Computed values

* Sn substituting for Ga, with H added, near the a-SiO2/a-InGaZnO4 interface, 2.6 Å into the amorphous InGaZnO4 from interface 1: HSE06 (remark: one site in one model; shallow levels aren't counted) stable defect charge from VBM to CBM of amorphous InGaZnO4 2 e
* Al substituting for Ga, with H added, near the a-Al2O3/a-InGaZnO4 interface, 0.4 Å into the amorphous InGaZnO4 from interface 1: HSE06 (remark: one site in one model; shallow levels aren't counted) stable defect charge from VBM to CBM of amorphous InGaZnO4 1 e
* an O vacancy near the interface of amorphous HfO2 on amorphous InGaZnO4, 0.7 Å into the amorphous InGaZnO4 from interface 1, at a site bonded to 1 Hf + 1 In + 1 Zn: r2SCAN (remark: one site in one model; shallow levels aren't counted; a nearby site is lower; a lower state of another sort isn't counted; a lower structure may be missing) stable defect charge from VBM to CBM of amorphous InGaZnO4 2 e